We ran hybrid DFT (HSE06) on B on Ga's site next to Ga on As's site in zinc-blende GaAs (F-43m) (charge +1, spin 1/2, about Cs symmetry, nucleus: As with 4 Ga at 2.44 to 2.47 Å, 4.04 Å from the atom with the most spin, mean of 2 alike) (remark: probably depends on the cell's size; the isotropic part lacks core polarization; in a test radical the isotropic part was over 25% off the all-electron value) and found that its ⁷⁵As A-tensor principal value closest to zero is 14.4 MHz, its ⁷⁵As principal hyperfine coupling constant of intermediate magnitude is 16.8 MHz and its arsenic-75 hyperfine tensor eigenvalue with the largest absolute value is 94.2 MHz.